- BaZnIn3 (I4mm), (100) surface, 7.1 Å film: SCAN+rVV10 (remark: doubtful: it includes the strain energy of another functional's geometry) surface energy 0.82 J/m²
- CoNi₂Si₅V (Imm2): vdW-DF3-opt2 density of states within about 0.2 eV of the Fermi level 0.370 states/eV per atom
- gamma-TiAl (P4/mmm), Ga substituting for Al, 1 in 16: r2SCAN density of states within about 0.4 eV of the Fermi level 0.798 states/eV per atom
- 3R-gallium selenide, Ta replacing Ga (Ta_Ga) (site 2 of 2), sublattice concentration 1/14: rVV10 net spin moment of the cell 2 μB, largest spin moment on one atom 0.930 μB